Calculated properties

Calculations on VPt<sub>2</sub>S<sub>2</sub>Se<sub>4</sub> (P-3m1, #164) (magnetic ordering: ferromagnetic) with r2SCAN+D3(BJ) yield a unit cell dimension a of 3.627 Å, a unit-cell parameter c of 15.73 Å, a D<sub>calc</sub> of 7.605 g/cm3 and an average nearest-neighbor distance of 2.475 Å.